First-principles data

| compound | case | functional | ¹⁴N quadrupole coupling constant e²qQ/h [MHz] | net unpaired spin inside the atomic Voronoi polyhedron [electrons] |
|---|---|---|---|---|
| hexagonal gallium nitride | Al(Ga)-V(Ga) pair, charge -1, spin 1, about C1 symmetry, nucleus: N with 3 Ga at 1.92 to 1.93 Å, with the most spin, mean of 2 alike | r2SCAN on HSE06 geometries | 3.53 | 0.774 |